Computed values

Cs2W(O2)4 in P21/c | r2SCAN+rVV10 | electron effective mass m* 18.87 m_0
BaSr3O4 in Pm-3m | r2SCAN, without spin-orbit coupling, over all directions | electron effective mass m* 0.52 m_0
La2GaN3 in C2/c | HSE06 with spin-orbit coupling where it matters, over all directions | electron effective mass m* 0.89 m_0
CuGe12Si16P3 in P1, carriers: electrons | HSE06 with spin-orbit coupling where it matters, over all directions | electron effective mass m* 0.34 m_0
Ca3Al3NbSi2O14 in P321 | HSE06 with spin-orbit coupling where it matters, over all directions | electron effective mass m* 3.54 m_0
scheelite-type HfGeO4 | HSE06 with spin-orbit coupling where it matters, over all directions | electron effective mass m* 0.83 m_0
Ag3Sc(PO4)2 in C2/m | r2SCAN+rVV10 | electron effective mass m* 0.60 m_0
GdBiS3 in Pnma | r2SCAN+rVV10 | electron effective mass m* 0.99 m_0
GeSiS4 in P21/c | r2SCAN, without spin-orbit coupling, over all directions | electron effective mass m* 0.64 m_0
BeCN2 in I-4m2 | r2SCAN, without spin-orbit coupling, over all directions | electron effective mass m* 0.75 m_0
AgCd2GaS4 in Pmn21 | r2SCAN+rVV10, without spin-orbit coupling, over all directions | electron effective mass m* 0.18 m_0
SrAl2S4 in Cccm | r2SCAN, without spin-orbit coupling, over all directions | electron effective mass m* 0.70 m_0
Ba3WO6 in Fm-3m | HSE06 with spin-orbit coupling where it matters, over all directions | electron effective mass m* 0.69 m_0
Li4Sr3Si2N6 in C2/m | r2SCAN+rVV10, without spin-orbit coupling, over all directions | electron effective mass m* 0.74 m_0
ilmenite-type MgSnO3 in R-3 | r2SCAN+rVV10 | electron effective mass m* 0.33 m_0
TlPaO3 in Pm-3m | r2SCAN, without spin-orbit coupling, over all directions | electron effective mass m* 2.60 m_0
Cu2ZnSiS4 in Pmn21 | r2SCAN meta-GGA | electron effective mass m* 0.30 m_0
AlGeO3 in P-31m | HSE06 with spin-orbit coupling where it matters, over all directions | electron effective mass m* 0.43 m_0
ordered Mg0.5Hg0.5O in R-3m | r2SCAN, without spin-orbit coupling, over all directions | electron effective mass m* 0.48 m_0
CaMn2Bi2 in P21/m | r2SCAN+rVV10 | electron effective mass m* 0.94 m_0
NaPaO3 in Pm-3m | r2SCAN, without spin-orbit coupling, over all directions | electron effective mass m* 3.27 m_0
CaZrN2 in R-3m | HSE06 with spin-orbit coupling where it matters, over all directions | electron effective mass m* 0.32 m_0
La3MgAlS7 in P63 | r2SCAN meta-GGA | electron effective mass m* 1.15 m_0
Pt3P2S8 in P-3m1 | r2SCAN meta-GGA | electron effective mass m* 1.11 m_0
stannite Cu2ZnGeS4 in I-42m | r2SCAN, without spin-orbit coupling, over all directions | electron effective mass m* 0.20 m_0
MgBeTe2 in I-42d | r2SCAN, without spin-orbit coupling, over all directions | electron effective mass m* 0.39 m_0
Mg2InPN4 in Pmn21 | r2SCAN meta-GGA | electron effective mass m* 0.31 m_0
CuNbO3 in C2/m | r2SCAN, without spin-orbit coupling, over all directions | electron effective mass m* 3.72 m_0
ordered Ga0.75Al0.25N in Cm | HSE06 with spin-orbit coupling where it matters, over all directions | electron effective mass m* 0.24 m_0
Y2Te5O13 in P-1 | r2SCAN, without spin-orbit coupling, over all directions | electron effective mass m* 2.07 m_0
Hf3SnO8 in P2 | HSE06 with spin-orbit coupling where it matters, over all directions | electron effective mass m* 1.06 m_0
alpha-PbO2-type GeO2 | r2SCAN, without spin-orbit coupling, over all directions | electron effective mass m* 0.25 m_0